{"compound": "gas-phase protolysis Cu(hfac)(vtms) + CH3OH → Cu(CH3O)(vtms) + Hhfac", "system": "Hhfac: hexafluoroacetylacetone (enol), hfac: hexafluoroacetylacetonate, vtms: vinyltrimethylsilane, SiC5H12", "method": "ωB97X-D3(BJ)", "length of the new copper–oxygen bond in the first reaction product [Å]": 1.79, "Mayer bond order of the first product's new copper–oxygen bond": 0.87, "Hirshfeld charge of Cu in the first product [e]": 0.42, "newly formed H–O bond distance in product 2 [Å]": 0.99, "Mayer's bond order for the new hydrogen-oxygen bond in the second-listed product": 0.88}
{"compound": "product complex of the gas-phase protolysis Cu(P(CH3)3)(acac) + HI → Cu(P(CH3)3)I + Hacac", "system": "singlet; Hacac: acetylacetone (enol), acac: acetylacetonate", "method": "ωB97X-D3(BJ)", "interatomic distance R(Cu-O) for the bond cleaved during the reaction [Å]": 2.90, "MBO(Cu–O) for the bond broken during the reaction": 0.02, "interatomic distance R(H-I) for the bond cleaved during the reaction [Å]": 4.28, "MBO(H–I) for the bond broken during the reaction": 0.00, "r_Cu–I (bond formed during the reaction) [Å]": 2.41, "Cu-I Mayer bond order (bond formed by the reaction)": 0.94}
{"compound": "gaseous Cu(thd)2", "system": "name: bis(2,2,6,6-tetramethyl-3,5-heptanedionato)copper", "method": "ωB97X-D3(BJ)", "Cu(center)–O(ligand) distance [Å]": 1.916, "O-Cu-O bond angle (min.) [°]": 88, "θ_max(O–Cu–O) [°]": 180}
{"compound": "reactant complex of the gas-phase ligand exchange Cu(P(CH3)3)(acac) + BH3 → CuH(P(CH3)3) + BH2OC(CH3)(CHC(CH3)(O))", "system": "singlet; acac: acetylacetonate", "method": "ωB97X-D3(BJ)", "interatomic distance R(Cu-O) for the bond cleaved during the reaction [Å]": 1.95, "MBO(Cu–O) for the bond broken during the reaction": 0.64, "interatomic distance R(B-H) for the bond cleaved during the reaction [Å]": 1.22, "MBO(B–H) for the bond broken during the reaction": 0.88, "r_Cu–H (bond formed during the reaction) [Å]": 2.78, "Cu-H Mayer bond order (bond formed by the reaction)": 0.00}
{"compound": "the gas-phase ligand exchange Cu(P(CH3)3)(acac) + Al(CH3)3 → Cu(P(CH3)3)(CH3) + Al(acac)(CH3)2", "system": "acac: acetylacetonate", "method": "ωB97X-D3(BJ)", "Cu–O bond distance (reacting bond, first reactant) [Å]": 1.99, "Mayer bond order in reactant 1 of the Cu–O bond involved in the reaction": 0.83, "Hirshfeld charge q_Cu in reactant 1 [e]": 0.29, "Al–C interatomic distance for the bond undergoing reaction in the second reactant [Å]": 1.96, "second-reactant Mayer bond order for the Al–C bond that undergoes reaction": 1.05, "Hirshfeld atomic charge q(Al) in the second reactant [e]": 0.59}
{"compound": "product complex of the gas-phase ligand exchange Cu(acac)2 + Al(C2H5)3 → Cu(C2H5)(acac) + Al(C2H5)2(acac)", "system": "doublet; acac: acetylacetonate", "method": "ωB97X-D3(BJ)", "interatomic distance R(Cu-O) for the bond cleaved during the reaction [Å]": 2.24, "MBO(Cu–O) for the bond broken during the reaction": 0.16, "interatomic distance R(Al-C) for the bond cleaved during the reaction [Å]": 3.88, "MBO(Al–C) for the bond broken during the reaction": 0.00, "r_Cu–C (bond formed during the reaction) [Å]": 1.95, "Cu-C Mayer bond order (bond formed by the reaction)": 0.97}